Simulation summary

| formula | case | functional | remark | Fermi-level-independent charge state in the band gap of amorphous In3GaZn2O8 [e] |
|---|---|---|---|---|
| an O vacancy with added H near the interface of amorphous HfO2 on amorphous In3GaZn2O8 | 5.1 Å into the amorphous HfO2 from interface 1 | HSE06 hybrid DFT | one site in one model; shallow levels aren't counted; the passivant doesn't stay bonded at the defect | 3 |
| oxygen-vacancy–hydrogen complex near the interface of an amorphous Al2O3 film on amorphous In3GaZn2O8 | 1.3 Å deep in a-In3GaZn2O8, measured from interface 1 | r2SCAN meta-GGA | one site in one model; shallow levels aren't counted; the passivant doesn't stay bonded at the defect; includes a wider rearrangement of the stack | 3 |